{"formula": "Al2Cu", "sg": "I4/mcm", "case": "chlorine atoms randomly occupying aluminum lattice sites, 6.2 defects per 100 lattice sites, i.e. 9% of the Al sublattice", "xc": "LDA on PBEsol geometries", "remark": "the lattice partly rebuilt itself on relaxing", "g(EF), electronic density of states per atom at the Fermi level [states/(eV atom)]": 0.31}
{"formula": "Mo", "sg": "Im-3m", "case": "titanium atoms randomly occupying molybdenum lattice sites, concentration of 25.0 per 100 host sites", "xc": "LDA on PBEsol geometries", "g(EF), electronic density of states per atom at the Fermi level [states/(eV atom)]": 0.73}
{"formula": "NbAs", "sg": "I41md", "case": "free-standing 0.68 nm thick (112) film, 6 atomic layers, unlike faces with the top one Nb-terminated, with 3.2 Cl atoms/nm² adsorbed in an ordered layer on the top face", "xc": "r2SCAN", "remark": "magnetic here, unlike the bulk, perhaps spuriously; functionals differ widely on its moments", "Fermi-level DOS normalized per conductor atom [states/(eV atom)]": 0.223}
{"formula": "CoSi", "sg": "P213", "case": "randomly located oxygen interstitial defects (O_i), 6.2 defects per 100 lattice sites, initialized ferromagnetically", "xc": "r2SCAN on PBEsol geometries", "remark": "this functional tends to overestimate metals' moments", "g(EF), electronic density of states per atom at the Fermi level [states/(eV atom)]": 0.25}